Calculated properties

1. cubic ZnBe<sub>3</sub>Te<sub>4</sub>(210) (P-43m, no. 215), terminated by a half layer of Be, with Te beneath: r²SCAN surface energy 0.71 J m⁻²
2. tetragonal YAu<sub>2</sub>(101) (I4/mmm, no. 139), Au-terminated, with Y beneath: r²SCAN surface energy 1.41 J m⁻²
3. tetragonal Mg<sub>2</sub>RuO<sub>4</sub>(110) (P4<sub>1</sub>22, no. 91), terminated by a half layer of Mg, with Mg<sub>2</sub>Ru<sub>2</sub>O<sub>6</sub> beneath: r²SCAN surface energy 1.42 J m⁻²
4. orthorhombic Y<sub>3</sub>Ir(100) (Pnma, no. 62), terminated by 2 Y, with Ir beneath: r²SCAN surface energy 1.15 J m⁻²